DFT results

* ScMnCdHoO6 (P2_1): r2SCAN+U ΔEf -2.86 eV atom⁻¹
* TiPtSF6 (C222_1): r2SCAN+U+rVV10 ΔEf -2.49 eV atom⁻¹
* BaHfSe3 (P63cm): r2SCANh ΔEf -1.95 eV atom⁻¹
* PtNi2Fe4 (Cmmm): r2SCAN meta-GGA ΔEf -0.16 eV atom⁻¹
* FeRhO2(SO4) (P21/c): r2SCAN+U+rVV10 ΔEf -1.36 eV atom⁻¹
* In2Pt7Y (I4/mmm): r2SCAN meta-GGA ΔEf -0.54 eV atom⁻¹
* Bi2SrSe4 (P2_1/m), nonmagnetic calculation: r2SCAN meta-GGA ΔEf -0.98 eV atom⁻¹
* Ge3O5 (Pbca): r2SCAN meta-GGA ΔEf -1.67 eV atom⁻¹